* cubic calcium fluoride, pair made of the calcium vacancy and aluminum on the calcium site, minimum-energy geometry along the jump path: PBEsol (remark: a rival form or path lies close; not checked against measurements) lowest principal value of the elastic dipole (positive if it expands the crystal) (charge -1, Fermi level at the valence band top) 3.6 eV, middle principal value of the elastic dipole (positive if it expands the crystal) (charge -1, Fermi level at the valence band top) 5.2 eV, highest principal value of the elastic dipole (positive if it expands the crystal) (charge -1, Fermi level at the valence band top) 6.6 eV
* hexagonal La2O3 (space group P-3m1), Y on La's site next to a vacancy of O, in its lowest form at each charge: r2SCAN (remark: the supercell may bias an open shell's anisotropy; not checked against measurements) lowest principal value of the elastic dipole (positive if it expands the crystal) (charge +1, Fermi level at the valence band top) -3.0 eV, middle principal value of the elastic dipole (positive if it expands the crystal) (charge +1, Fermi level at the valence band top) -1.9 eV, highest principal value of the elastic dipole (positive if it expands the crystal) (charge +1, Fermi level at the valence band top) -1.0 eV